First-principles data

As measured, unstrained Au (Fm-3m) has a plasma energy of 8.83 eV (optical constants), a plasma energy of 8.9 eV (Drude fit with constant interband permittivity) and a plasma energy of 8.6 eV (Drude model). When Au (space group Fm-3m) (+1.5% uniaxial strain along [111]) is calculated with WC, the electronic density of states near the Fermi level (within about 0.2 eV) is 0.279 states/eV per atom, the average electron speed at the Fermi level is 13.73 10⁵ m/s, the free-carrier plasma energy averaged over all directions is 9.001 eV, the free-carrier plasma energy in the ab plane is 9.028 eV, the c-axis Drude plasma frequency is 8.948 eV and the orientationally averaged ρλ figure of merit is 8.481 10⁻¹⁶ Ω m².
When Pt2AuHg3 (space group P4/mmm) (at 3 GPa) is calculated with DFT-PBEsol (remark: without LO-TO splitting), the highest phonon wavenumber at q = 0 (without LO–TO splitting) is 153 1/cm.
When ScFe2In (space group Fm-3m) is calculated with DFT (LDA) (remark: doubtful), the polycrystalline shear modulus in the Voigt-Reuss-Hill approximation is 64.02 GPa, the Young's modulus (Voigt–Reuss–Hill average) is 169.1 GPa, the stiffness matrix element C11 is 214.3 GPa, the stiffness matrix element C12 is 128.7 GPa, the stiffness matrix element C44 is 83.89 GPa and the ν_VRH is 0.321.
We ran DFT-r2SCAN on AgCoIn2Bi2 (space group F222) and found that its electronic density of states near the Fermi level (within about 0.2 eV) is 0.406 states/eV per atom, its spin polarization ratio near the Fermi energy is -0.33 % and its highest spin moment of any atom is 1.748 μB.
We ran DFT (LDA) on AuRuHfMg (space group F-43m, cubic) and found that its calculated band-gap energy is 0.00 eV.
We ran DFT-PBEsol on Sn3Si4Ge2C3 (space group Cm) and found that its B0 is 99 GPa.
We ran DFT-r2SCAN on RuZrSi2 (space group R-3m, rhombohedral) (on the lattice of ZrCoSi2) and found that its avg. NN distance rNN is 2.408 Å and its mean distance between the ruthenium site and the 6 closest atoms is 2.311 Å.
We ran PET-OMAD-S (machine-learned potential) on GaIrBe4 (space group F-43m, cubic) and found that its polycrystalline longitudinal elastic wave velocity vl is 6.233 km s⁻¹, its shear sound speed (polycrystalline) is 3.809 km s⁻¹ and its θD from the mean sound velocity is 590.5 K.
We ran evGW@r2SCAN on Be4Na4AsP3 (space group I4mm, tetragonal) (at 3 GPa) and found that its calculated minimum direct band gap is 2.735 eV.
When C4Nb7Mo (space group P3m1, trigonal) is calculated with PET-MAD-S 1.6 (machine-learned potential), the enthalpy of formation is -0.55 eV per atom.
We ran DFT-PBEsol on Li8Cr (space group I4/mmm, tetragonal) and found that its atomic volume is 18.9 A^3/atom.
We ran vdW-DF-cx on Sc2As (space group P4/nmm) and found that its atomic volume is 19.5 A^3/atom.
We ran PBEsol+DMFT on W2PtCoP4 (space group P-3m1, trigonal) and found that its largest local d moment surviving at long times in the paramagnet is 0.086 μB, its largest instantaneous d-shell magnetic moment is 1.313 μB and its mass enhancement factor is 1.080.
When CdAuCs2I (space group P4/nmm, tetragonal) is calculated with DFT-r2SCAN, the electronic density of states near the Fermi level (within about 0.2 eV) is 0.277 states/eV per atom.
When Pb2FeKO6 (space group R3, rhombohedral) is calculated with DFT-r2SCAN (remark: not the ground state), the lowest q = 0 optical phonon frequency ν_opt (minus sign if imaginary) is 79.87 1/cm.
When La2Rh4ZnIn5 (space group Cmmm) is calculated with DFT-r2SCAN, the atomic volume is 21.0 A^3/atom.
We ran DFT-PBEsol on CuZnHgBS4 (space group I-4) and found that its direction-averaged hole mass mh (harmonic mean) is 0.637 m0, its polycrystalline shear modulus in the Voigt-Reuss-Hill approximation is 37.83 GPa, its Young's modulus (Voigt–Reuss–Hill average) is 99.75 GPa, its stiffness matrix element C11 is 130.1 GPa, its stiffness matrix element C12 is 78.59 GPa and its stiffness matrix element C13 is 74.40 GPa.
When Ti3Mo3Ge2Si (space group P-62m) is calculated with SevenNet-0 (machine-learned potential), the B0 is 155 GPa.
When Ir3Mo (space group P6_3/mmc, hexagonal) is calculated with PET-OMAD-S (machine-learned potential), the enthalpy of formation is -0.34 eV per atom.
We ran DFT-r2SCAN on GaHf2C (space group R-3m, rhombohedral) (remark: without LO-TO splitting) and found that its highest phonon wavenumber at q = 0 (without LO–TO splitting) is 591 1/cm.
When LaIr3Rh2 (space group P6/mmm) is calculated with optB88-vdW, the enthalpy of formation is -0.39 eV per atom.
When ZrTa2W3 (space group P2/m) is calculated with DFT-PBEsol, the resistivity ρ at 300 K is 16.8 uOhm cm.
When SnMgSeO6 (space group P312, trigonal) is calculated with DFT-HSE06, the calculated minimum direct band gap is 3.827 eV.
We ran DFT-PBEsol on AgBS2 (space group Cc, monoclinic) (at 4 GPa) (remark: doubtful) and found that its ⟨ε∞⟩ is 8.327 and its static refractive index n(0) averaged over directions is 2.886.